Simulation summary

K2AgVS4 (C2/c); HSE06; calculated largest gap near EF: 2.371 eV; calculated gap between the highest occupied and lowest unoccupied levels: 2.371 eV